DFT results

HfCo3B2 (P6/mmm); r2SCAN; formation energy per atom: -0.49 eV per atom
monoclinic Na₂PbS₂ (C2/c); r2SCAN; formation energy per atom: -1.02 eV per atom
orthorhombic H₂O₆V₂Zn (Pnma); r2SCAN; formation energy per atom: -2.02 eV per atom
monoclinic N₃Sc₂Zr₂ (C2/m); r2SCAN; formation energy per atom: -1.77 eV per atom
orthorhombic FGeLiO₂ (Pbca); r²SCAN+rVV10; formation energy per atom: -2.33 eV per atom
BaAc2O4 (I-42d); r2SCAN; formation energy per atom: -3.28 eV per atom
BiZn23GaCr7N32 (Cm); r2SCAN; formation energy per atom: -0.21 eV per atom
monoclinic InLiMg₁₄S₁₅Se (P2/m); HSE06; formation energy per atom: -1.50 eV per atom
Al8V7SiO28 (P1); HSE06; formation energy per atom: -2.81 eV per atom
orthorhombic MgPb₃Se₄ (Cmmm); r²SCAN+rVV10; formation energy per atom: -0.82 eV per atom
hexagonal N₅Nb₄ (P6₃/mmc), NM calculation; r2SCAN; formation energy per atom: -1.08 eV per atom
rhombohedral Ru₄Sb₂Ti₃ (R3m); r2SCAN; formation energy per atom: -0.68 eV per atom